Simulation summary

Within r²SCAN+rVV10, single Sr atom on freestanding 1H-MoS2 monolayer with one S vacancy in the top S layer (where it lands from above) is found to have a d_min(Sr–S) of 3.24 Å.